Computed values

- tetragonal AuAg5Te8 (gold silver telluride) in I-4, no. 82, neutral interstitial Ag, 28-atom cell, from the pure elements: TM (remark: doubtful: it includes the strain energy of another functional's geometry) E_f 0.12 eV
- tetragonal intermetallic Fe2RhAu in I4/mmm, no. 139: DFT (PBEsol) a-axis length 3.816 Å, lattice parameter c 7.404 Å, theoretical density 12.68 g/cm^3, avg. NN distance rNN 2.658 Å, separation of the closest pair of atoms 2.658 Å
- tetragonal intermetallic La3Zn2Al in P4/mmm, no. 123, (110)-oriented surface, 13.0 Å film: HISS+SOC (remark: doubtful: it includes the strain energy of another functional's geometry) γ_surf 0.84 J/m²
- cubic intermetallic LaYRuCu in F-43m, no. 216, (110)-oriented surface, 7.3 Å film: SevenNet-l3i5 (machine-learned potential) γ_surf 0.64 J/m²
- NbMoCr2C2 in P4mm: r2SCAN meta-GGA elastic tensor component C33 515.4 GPa, elastic tensor component C44 137.5 GPa, VRH Poisson's ratio 0.259, longitudinal sound velocity vl (polycrystalline) 7.964 km s⁻¹, polycrystalline transverse sound velocity 4.545 km s⁻¹, ΘD (elastic) 671.6 K
- monoclinic Hg3S2Se in Cc, no. 9, (010)-oriented surface, 19.0 Å film: r2SCAN meta-GGA CBM depth below vacuum 5.28 eV
- Sr2ZrO4 in Pbam, (010) surface, 15.3 Å film: rigid-ion Morse (force field) γ_surf 1.30 J/m²
- rhombohedral intermetallic Ta2VMo3 in R-3m, no. 166: r2SCAN+SOC formation energy from the elements -0.07 eV atom⁻¹
- tetragonal intermetallic Y5NiAu4 in P4/mmm, no. 123: DFT (PBEsol) (remark: without LO-TO splitting) ω_max(Γ) 181 cm⁻¹
- cubic CoHfF6 (cobalt hafnium fluoride) in Fm-3m, no. 225, Cu substituting for Co, 1 in 4: r2SCAN meta-GGA (remark: doubtful) total magnetization of the cell 10 μB
- monoclinic intermetallic Sr2In3Bi2 in C2/m, no. 12, (110)-oriented surface, 14.2 Å film: DFT (PBEsol) γ_surf 0.44 J/m²
- Sc2ZrIn in I4/mmm, (100) surface, 8.8 Å film: DFT (PBEsol) γ_surf 1.52 J/m²
- hexagonal MnWN2 (manganese tungsten nitride) in P63/mmc, no. 194: r2SCAN meta-GGA density of states N(E) averaged over approximately EF ± 0.4 eV 0.200 states/eV per atom, spin polarization P close to the Fermi level -9.08 %, largest local magnetic moment (spin contribution) 4.242 μB
- monoclinic Mg2SbAsTe4Br2 in Cm, no. 8: GAM harmonic mean of the directional hole effective masses 0.525 mₑ, formation energy referenced to the C2/m phases of MgSbTe2Br and MgAsTe2Br 1.303 meV atom⁻¹
- Ru3Co2Rh3 in Pmm2: MACE-MPA-0 (machine-learned potential) atomic volume 13.3 Å3/atom
- triclinic Co2CuAs2O8 in P-1, no. 2: HSE06 hybrid DFT calculated E_LUMO − E_HOMO 2.810 eV, largest local magnetic moment (spin contribution) 2.669 μB